{"compound": "HfZr₄C₅(110)", "space_group": "No. 139", "system": "9.3 Å slab", "method": "HISS", "density of states within about 0.2 eV of the Fermi energy [states/eV per atom]": 0.082}
{"compound": "Mg₃Y₃Zn₂Al(101̄0)", "space_group": "No. 189", "system": "6.6 Å slab", "method": "HISS", "density of states within about 0.2 eV of the Fermi energy [states/eV per atom]": 0.750}
{"compound": "TiNi₂Al₅(100)", "space_group": "No. 139", "system": "7.8 Å slab", "method": "r2SCAN+rVV10", "density of states within about 0.2 eV of the Fermi energy [states/eV per atom]": 0.501}
{"compound": "SrMg2PtGa", "system": "(100) film, about 9 Å thick, with Si for the outermost Ga", "method": "HISS", "remark": "doubtful", "density of states within about 0.2 eV of the Fermi energy [states/eV per atom]": 0.487}
{"compound": "VPd₅", "space_group": "No. 65", "method": "HISS", "density of states within about 0.2 eV of the Fermi energy [states/eV per atom]": 0.407, "spin polarization ratio near the Fermi energy [%]": 31.64, "largest on-site spin moment [μ_B]": 2.002}
{"compound": "Ba₂AuCu(112̄0)", "space_group": "No. 160", "system": "9.1 Å slab", "method": "HSE06", "density of states within about 0.2 eV of the Fermi energy [states/eV per atom]": 0.477}
{"compound": "GaSn₂Bi(110)", "space_group": "No. 122", "system": "6.8 Å slab", "method": "r2SCAN", "density of states within about 0.2 eV of the Fermi energy [states/eV per atom]": 0.217}
{"compound": "IrCu(100)", "space_group": "No. 129", "system": "10.8 Å slab", "method": "HSE06", "density of states within about 0.2 eV of the Fermi energy [states/eV per atom]": 0.425}
{"compound": "ZnAl(110)", "space_group": "No. 123", "system": "11.9 Å slab", "method": "SOGGA", "density of states within about 0.2 eV of the Fermi energy [states/eV per atom]": 0.378}
{"compound": "Zr3IrRh2Zn3", "space_group": "P-62m", "system": "(10-10) surface, 6.3 Å film", "method": "HSE06", "density of states within about 0.2 eV of the Fermi energy [states/eV per atom]": 0.405}
{"compound": "Pt₅P₂(001)", "space_group": "No. 15", "system": "11.0 Å slab", "method": "TM", "density of states within about 0.2 eV of the Fermi energy [states/eV per atom]": 0.479}
{"compound": "Ta₃MoAs₃P", "space_group": "No. 8", "method": "mBEEF", "density of states within about 0.2 eV of the Fermi energy [states/eV per atom]": 0.378}
{"compound": "In₃GaTe₄(112̄0)", "space_group": "No. 166", "system": "10.7 Å slab", "method": "HSE06", "density of states within about 0.2 eV of the Fermi energy [states/eV per atom]": 0.114}
{"compound": "Ca₂PdAu", "space_group": "No. 11", "method": "r2SCAN+SOC", "density of states within about 0.2 eV of the Fermi energy [states/eV per atom]": 0.357}
{"compound": "Pt₆Ni₅P(001)", "space_group": "No. 71", "system": "17.2 Å slab", "method": "r2SCAN", "density of states within about 0.2 eV of the Fermi energy [states/eV per atom]": 0.972, "spin polarization ratio near the Fermi energy [%]": -57.76, "largest on-site spin moment [μ_B]": 1.030}
{"compound": "Ir₄Co", "space_group": "No. 87", "method": "PBEsol", "density of states within about 0.2 eV of the Fermi energy [states/eV per atom]": 1.101, "spin polarization ratio near the Fermi energy [%]": 0.66, "polycrystalline shear modulus in the Voigt-Reuss-Hill approximation [GPa]": 210.7, "E_VRH [GPa]": 523.9, "elastic stiffness coefficient c11 [GPa]": 592.0, "elastic stiffness coefficient c12 [GPa]": 212.2}
{"compound": "PdAuSnSb", "space_group": "P3m1", "system": "(11-20) surface, 4.2 Å film", "method": "PBEsol", "density of states within about 0.2 eV of the Fermi energy [states/eV per atom]": 0.504}
{"compound": "Fe₂Co₅Si(100)", "space_group": "No. 55", "system": "12.0 Å slab", "method": "HSE06", "density of states within about 0.2 eV of the Fermi energy [states/eV per atom]": 0.207, "spin polarization ratio near the Fermi energy [%]": 10.49, "largest on-site spin moment [μ_B]": 3.374}
{"compound": "Ti₄CO₅(100)", "space_group": "No. 12", "system": "18.3 Å slab", "method": "LDA+U", "density of states within about 0.2 eV of the Fermi energy [states/eV per atom]": 0.331}
{"compound": "Cu₅In(100)", "space_group": "No. 65", "system": "3.8 Å slab", "method": "EV93", "remark": "doubtful", "density of states within about 0.2 eV of the Fermi energy [states/eV per atom]": 0.315}
{"compound": "Sc5Co4Pd", "space_group": "P4/mmm", "method": "PBEsol", "density of states within about 0.2 eV of the Fermi energy [states/eV per atom]": 0.619}
{"compound": "RbK₂PtO₄", "space_group": "No. 119", "method": "WC", "density of states within about 0.2 eV of the Fermi energy [states/eV per atom]": 1.530}
{"compound": "Y₅Pd₄In(101)", "space_group": "No. 123", "system": "13.7 Å slab", "method": "rMS-RPBEl", "density of states within about 0.2 eV of the Fermi energy [states/eV per atom]": 0.561}
{"compound": "NiAu8", "space_group": "I4/mmm", "method": "HSE06", "density of states within about 0.2 eV of the Fermi energy [states/eV per atom]": 0.255}